First-principles data

Crystal, Symmetry, Functional, Remark, Energy of mixing from Co and Ru in the Fm-3m structure [meV/atom]
CoRu, P4/mmm, WC, doubtful: it includes the strain energy of another functional's geometry, 92.13